DFT results

formula, symmetry, case, method, remark, result
GaAgCaSb2, "P3m1, trigonal", -0.5% biaxial strain in the (10-10) plane, GGA-PBEsol, -, "density of states within about 0.2 eV of the Fermi level 0.287 states/eV per atom; energy relative to the unstrained cell 0.183 meV/atom; mean in-plane stress, positive in tension -0.225 GPa"
Ga2WB2, "Imm2, orthorhombic", on the lattice of CrGa2B2, GGA-PBE, doubtful, density of states within about 0.2 eV of the Fermi level 0.056 states/eV per atom
FeNdLaO4, "I4mm, tetragonal", -, GGA-PBEsol, doubtful, density of states within about 0.2 eV of the Fermi level 1.204 states/eV per atom; spin polarisation near the Fermi level 50.98 %
Zr5C2N3, "R-3m, rhombohedral", "-2.25% biaxial strain in the (0001) plane, other dimensions held", GGA-PBEsol, -, density of states within about 0.2 eV of the Fermi level 0.249 states/eV per atom
MoNbSe3Te, "P3m1, trigonal", -, LDA, -, density of states within about 0.2 eV of the Fermi level 0.610 states/eV per atom
A15 Mo3Si, Pm-3n, -, BLYP, -, density of states within about 0.2 eV of the Fermi level 0.463 states/eV per atom
Bi2AuMg4Sb3, "Pm, monoclinic", +1.2% uniaxial strain along [100], GGA-PBE, doubtful, density of states within about 0.2 eV of the Fermi level 0.094 states/eV per atom
BN, P-6m2, -, rVV10, -, density of states within about 0.2 eV of the Fermi level 0.228 states/eV per atom; mean Fermi velocity 8.372 10⁵ m/s; energy relative to the P63/mmc structure 2677 meV/atom